Q: What does r²SCAN+U give for tetragonal Mg₃₀NiCrO₃₂ (P4/mmm)?
A: The Ni-site V_zz is 0.41 ×10²¹ V/m², the quadrupole asymmetry parameter for nickel is 0.00, the Ni quadrupolar coupling constant C_Q (absolute value) is 1.61 MHz, the highest Ni NQR frequency is 0.806 MHz, the Cr-site V_zz is -10.5 ×10²¹ V/m² and the quadrupole asymmetry parameter for chromium is 0.00.

Q: What does DFT-r2SCAN give for La4RhAg3 (P4/mmm)?
A: The Im ε_inter at ħω = 3 eV is 10 and the Im ε_inter at ħω = 5 eV is 6.1.